{"compound": "gaseous Cu(nacnac)(SMe2)", "system": "name: (dimethyl sulfide)(N,N'-dimethyl-2,4-pentanediiminato)copper", "method": "G0W0@ωB97X-D3(BJ)//ωB97X-D3(BJ)", "remark": "not checked against measurements", "binding energy of occupied level 31 (counted from the highest, with levels of like energy grouped) [eV]": 23.6, "binding energy of occupied level 32 (counted from the highest, with levels of like energy grouped) [eV]": 25.6, "binding energy of occupied level 33 (counted from the highest, with levels of like energy grouped) [eV]": 27.2}